First-principles data

Within r2SCAN on r2SCAN+rVV10 geometries, a surface Ru atom (bonded to H and 9 Ru; 1.2 Å below the adsorbate-free surface's top heavy atom) beside the adsorbed product of the step NH3 → NH2* + H* (NH3 dissociates at a bond to H) on Ru(0001)-(2×2) with 0.25 ML of O in hcp sites (areal coverage of 0.99 per square nanometer) (remark: the product may have lower forms) is found to have a net Bader charge of the ruthenium atom in the ground state of 0.04 e and a Bader charge of Ru with the core hole (hole charge included) of -0.25 e.
The reaction [C4H9S]* + MoCl5 → Cl* + [C4H9S]MoCl4 at a full inhibitor layer of butanethiol (bound by BuSH → C4H9S* + H*; 0.8 per nm²) on bare amorphous HfO₂ surface (supercell area of 1.19 nm²) was studied in r2SCAN+rVV10 (remark: not checked against measurements; one patch of a glass that a learned potential made), where its ETS relative to the separated reactants equals -1.44 eV, its reaction barrier from the adsorbed state equals 1.34 eV, its E(adsorbed products) − E(separated reactants) equals -2.06 eV and its ΔEr for non-interacting reactants going to non-interacting products equals -0.86 eV.
the elementary step CH₃N(CH₃)CHCHN(CH₃)CH₃* + * → CH₃N(CH₃)CHCN(CH₃)CH₃* + H* on Co(0001) was studied in optB88-vdW//rev-vdW-DF2 (remark: the same calculation in rev-vdW-DF2 missed its lab check), where its activation energy (Ea) relative to the adsorbed reactant state equals 0.43 eV and its ETS − E(gas-phase reactant) equals -1.47 eV.
An O atom (bonded to 1 In, 2 Ga and 1 Zn; 3.74 Å from the defect) at an O vacancy (charge +2; the missing O was bonded to 2 In, 1 Ga and 1 Zn; nearest metals Ga at 2.1 Å, Zn at 2.4 Å, In at 2.4 Å, In at 2.6 Å and Ga at 3.2 Å) in amorphous In-Ga-Zn oxide (In:Ga:Zn = 2:1:2) was studied in HSE06 on r2SCAN geometries (remark: such values missed their lab check; a learned potential made the glass), where its ¹⁷O QCC (C_Q) equals -2.65 MHz.
a two-atom system of uncharged Br and Sr in free space (lowest state found, E_int/Vnn, with Vnn the nuclear repulsion energy) was studied in scalar-relativistic r2SCAN (remark: not checked against measurements), where its screening function at an interatomic distance of 0.3 Å equals 0.133, its screening function at an interatomic distance of 0.35 Å equals 0.105, its screening function at an interatomic distance of 0.4 Å equals 0.0828, its screening function at an interatomic distance of 0.45 Å equals 0.0670, its screening function at an interatomic distance of 0.5 Å equals 0.0556 and its screening function at an interatomic distance of 0.6 Å equals 0.0360.
Within HSE06-D3(BJ)//r2SCAN+rVV10 with a CCSD(T) cluster correction, the reaction Si2H6(g) → SiH3* + SiH3* (dissociative adsorption; SiH3 goes to the Ge atom and SiH3 to the Si atom) at two bonded surface atoms (bare Si and bare Ge) on otherwise H-covered Si(110) (1.25 nm² cell) (remark: not checked against measurements) is found to have an adsorption energy prior to reaction, negative for binding of -0.47 eV and a ΔE_rxn from the separated reactants to the product of -2.42 eV.
B₂H₆ adsorbate on a hydroxylated TiO₂(001) anatase surface with a terminal OH coverage of 4.7 per nm² (coverage 0.78 × 10¹⁴ cm⁻², molecular state) was studied in r2SCAN+rVV10 (remark: the real surface's reconstruction is left out), where its d_min(H_ads···H_surf), nonbonded equals 1.89 Å and its largest B-H bond length change upon adsorption equals 0.014 Å.
gaseous AlCl2(StBu) was studied in PBE0-D3(BJ), where its magnitude of the dipole moment equals 2.94 D, its HOMO level equals -7.50 eV, its calculated E_gap (HOMO-LUMO) equals 6.48 eV, its zero-point vibrational energy equals 334.7 kJ mol⁻¹, its S°_298 equals 438 J/(mol K) and its harmonic vibrational frequency of the most intense IR band equals 595 cm-1.
gaseous WCl4Br (name: bromotetrachlorotungsten) was studied in ωB97X-D3(BJ), where its minimum center–ligand bond length r(W–Cl) equals 2.227 Å, its maximum centre-to-ligand W–Cl distance equals 2.298 Å, its distance between W and Br equals 2.376 Å, its smallest Br–W–Cl bond angle equals 89 °, its max. bond angle Br-W-Cl equals 117 ° and its smallest Cl–W–Cl bond angle equals 90 °.
MoO2Cl2 adsorbed on a full inhibitor layer of aniline (bound by aniline → C6H6N* + ½ H2; 4.5 per nm²), less one molecule per cell, on clean (100) surface of TiN (supercell area of 1.78 nm²) was studied in r2SCAN+rVV10 (remark: not checked against measurements), where its energy change on adsorption of the intact molecule (negative if bound) equals -3.96 eV.
The reaction [C4H10N]* + HfCp(NMe2)3 → NMe2* + [C4H10N]Hf(C5H5)(NMe2)2 (HfCp(NMe2)3 = (cyclopentadienyl)tris(dimethylamido)hafnium) at a full inhibitor layer of butylamine (bound by BuNH2 → C4H10N* + ½ H2; 6.1 per nm²) on clean Cu(111) surface (1.48 nm² surface unit cell, gas-phase pressure of 10 Pa) was studied in transition-state theory on rev-vdW-DF2//r2SCAN+rVV10 (remark: not checked against measurements; a surface atom is drawn up, over an unknown barrier; an inhibitor lifts off the surface, over an unknown barrier; from a constrained structure, not a true saddle; the final products' energy is unknown; with estimated vibrations), where its log10(r_net / s⁻¹) per site at 150 °C, competing reactions neglected equals -30.7, its log10(r_net / s⁻¹) per site at 250 °C, competing reactions neglected equals -25.4 and its log10(r_net / s⁻¹) per site at 350 °C, competing reactions neglected equals -21.7.
Within DD-RSH-CAM, La on Mo's site in 2H-MoSe2 (P63/mmc) (remark: less sure for a partly filled d or f shell; a charge may not be stable; this method missed its lab check) is found to have a trap level Et − Ev (-2/-3) of 1.24 eV and a trap depth Ec − Et (-2/-3) of 0.14 eV.
A rhodium-on-aluminum substitution in nickel monoaluminide (Pm3̄m) was studied in r2SCAN meta-GGA (remark: not checked against measurements), where its defect formation energy relative to the lowest-energy Rh site at the Ni-rich limit where a native defect becomes spontaneous equals 0.64 eV, its defect formation energy relative to the lowest-energy Rh site at the Al-rich limit where a native defect becomes spontaneous equals 2.69 eV and its defect formation energy relative to the lowest-energy Rh site, with chemical potentials halfway between their extremes equals 1.67 eV.
Within ωB97M-V/SMD//B3LYP-D4 with no outer waters, [Ca(NH₃)(OH)(H₂O)₄]⁺ in aqueous solution (S = 0 state in an octahedral environment) is found to have a HOMO energy of -9.951 eV, a LUMO energy (may be a diffuse state) of 0.402 eV, an implicit solvation energy of -328.0 kJ mol⁻¹ and a total dipole moment (COM origin) of 9.79 D.
One Ne atom in amorphous AlN (at one cell's bottleneck, in a ring of 4 Al and 4 N atoms, centred 1.85 Å from the nearest atom of the undisturbed glass, closest contact Ne to Al 1.99 Å) was studied in r2SCAN+rVV10 (remark: a learned potential made the glass; bonds of the glass change), where its hop length equals 4.7 Å, its greatest start-to-end displacement of an atom of the glass matrix in the activated hop equals 0.4 Å, its hopping barrier for that one jump from its shallower minimum, using coarser settings equals 1.42 eV and its Em of that single hop from its lower-energy site (coarser settings) equals 1.66 eV.
An O atom (bonded to 1 In and 3 Zn at 2.00 to 2.12 Å) in amorphous In-Ga-Zn oxide (In:Ga:Zn = 1:1:2) (defect-free, quenched sample 2) was studied in r2SCAN with semicore states (remark: such values missed their lab check; a learned potential made the glass), where its ¹⁷O QCC (C_Q) equals 4.44 MHz.
gaseous Sb(NMe2) was studied in ωB97M(2)//PBE0-D3(BJ) (remark: a ground state's spin is unsure), where its relative energy of the broken-symmetry singlet (triplet = 0) equals 7.3 kJ mol⁻¹.
Within r2SCAN-D4//ωB97X-D3(BJ), the gas-phase dissociative electron attachment e⁻ + Ta(OEt) → Ta + OEt⁻ (remark: not checked against measurements; includes a large, rough spin-orbit shift; an atom's spin-orbit lowering may be too small) is found to have a 0 K thermochemical threshold energy of 2.79 eV.
polar orthorhombic (Pca21) ZrO₂ with Sc on 6.25% of the cation sites and compensating vacancies on 1.56% of the O sites (ε = -2% (biaxial), (001) film, Zr₃₀Sc₂O₆₃ SQS supercell, uniform P reversal, oxygen moving across the cation planes via a Pbcm structure) was studied in DFT-LDA (remark: not checked against measurements), where its energy of the switched state referenced to the as-built state, dopants staying on the same sites equals 1.4 meV per formula unit and its Ps along c (ΔP/2) equals 66.8 μC cm⁻².
Within RPBE, a zinc-on-cobalt substitution in FeSi-type cobalt monosilicide (remark: not checked against measurements) is found to have a P_min, lowest principal value of the elastic dipole tensor Pij (P > 0 for expansion) of 6.6 eV, a second-largest principal component of the elastic dipole tensor (positive if the defect expands the lattice) of 6.6 eV and a highest principal component of the elastic dipole tensor, P_max (positive for expansion of the host) of 9.9 eV.
Within r2SCAN-D4//ωB97X-D3(BJ), the gas-phase electron-impact dissociative ionization ReO(OH) + e⁻ → OH⁺ + ReO + 2e⁻ (remark: not checked against measurements; a ground state's spin is unsure; lacks the spin-orbit correction) is found to have a 0 K thermochemical threshold energy of 18.17 eV.
A selenium-on-oxygen substitution in low quartz (silicon(IV) oxide) (overall spin moment 1 μB when the defect charge is -1, 0 μB when it is -2, metastable arrangement when it is -2) was studied in HISS (remark: one charge is never the lowest (negative U); it has rearranged away from the named sites; such values missed their lab check), where its optical ionization energy (vertical) for electron detrapping from charge -2 equals 3.86 eV and its vertical PL energy, valence band hole captured by the defect at q = -2 equals 5.11 eV.
Within DLPNO-CCSD(T)/CBS//B3LYP-D4 plus ωB97M-V/SMD solvation, aqueous F⁻ attack on cluster-modeled low-k organosilicate (Si(CH₃)(OH)₂-OH) with Si-O bond rupture (3 added explicit waters, c(etchant) = 1 mol/L, along the associative path) (remark: this method missed its lab check) is found to have an effective activation Gibbs energy at 25 °C (maximum rise above the lowest preceding minimum, reactants included) of 86.4 kJ mol⁻¹ and a log10 of the Eyring rate constant per bond (s⁻¹) at 25 °C and 1 M etchant of -2.3.
Within ωB97M-V/SMD//B3LYP-D4, the aqueous cleavage of the Si-N bond of SiH(NH2)2-NHSiH3 (a cluster model of hydrogen-rich nitride or polysilazane) by OH⁻ (3 further explicit waters, etchant at 1 mol/L, associative path) (remark: this method missed its lab check) is found to have a relative electronic energy of the product complex (separated reactants set to zero) of -93.8 kJ mol⁻¹.